Simulation summary

cubic SrNbO3, uniaxial strain ∥ [110]: -1.5%
functional: WC
near-Fermi-level density of states (DOS, window half-width ≈ 0.2 eV): 0.247 states/eV per atom

Mo2ReS5Se, sheet
functional: DFT-PBEsol
near-Fermi-level density of states (DOS, window half-width ≈ 0.2 eV): 0.480 states/eV per atom

PtPdSi2 (P21/m), uniaxial strain ∥ [100]: -1.5%
functional: DFT-PBE
near-Fermi-level density of states (DOS, window half-width ≈ 0.2 eV): 0.234 states/eV per atom

Sc4BN5 (R-3m)
functional: DFT-PBEsol
near-Fermi-level density of states (DOS, window half-width ≈ 0.2 eV): 0.016 states/eV per atom